Computed values

Compound, Space group, Theory, Calculated band gap [eV]
Ba4 In1 Mg3, "P4/mmm, no. 123", r2SCAN, 0.00
F7 Na3 Nb1, "Cm, no. 8", r2SCAN, 0.66